Simulation summary

Within r2SCAN+rVV10, cubic Ba$_{2}$O$_{6}$TeZn (Fm$\bar{3}$m) is found to have a shear modulus of 65 GPa and a Young's modulus of 169 GPa.
Within DFT (r2SCAN), monoclinic CuO$_{3}$Pa (C2/m) is found to have a shear modulus of 18 GPa and a Young's modulus of 49 GPa.
Within DFT (r2SCAN), cubic CaInLiPt (F$\bar{4}$3m) is found to have a shear modulus of 30 GPa and a Young's modulus of 79 GPa.
Within DFT-PBEsol, tetragonal NbSn$_{3}$ (P4$_{2}$/mnm) is found to have a shear modulus of 40 GPa and a Young's modulus of 103 GPa.